First-principles data

formula	space group	system	functional	remark	substitutional energy [eV]
BaAu₃Si	I4mm, tetragonal	Zn atom occupying an Au lattice site (9-fold site), 1 in every 15 substituted	r²SCAN+SOC	doubtful: it includes the strain energy of another functional's geometry	0.3
TiNbSi₂As₂	P4mm, tetragonal	vanadium atom occupying a Ti lattice site, 1 in every 4 substituted	DFT-HSE06	-	0.6
CaCu4Si3	P4/mmm	Sb substituting for Si (5-fold site), 1 in 12	vdW-DF2	doubtful: it includes the strain energy of another functional's geometry	0.2
MnTe₂	P3̄m1, trigonal	vanadium atom occupying a Mn lattice site, 1 in every 9 substituted	rVV10	-	-0.2
TaW₃S₇Te	P1, triclinic	I atom occupying a S lattice site (site 3 of 7), 1 in every 14 substituted	r²SCAN+rVV10	doubtful: it includes the strain energy of another functional's geometry	0.9
α-CuInSe₂	-	Au atom occupying a Cu lattice site, 1 in every 8 substituted	DFT-r2SCAN	-	0.8
In₄Sb₃Se	I4̄2m, tetragonal	Ge atom occupying a Sb lattice site (site 2 of 2), 1 in every 12 substituted	DFT-HSE06	-	-0.3
SrSnF₆	R3̄, rhombohedral	Al atom occupying a Sn lattice site, 1 in every 4 substituted	MACE-MPA-0 (machine-learned potential)	-	-1.9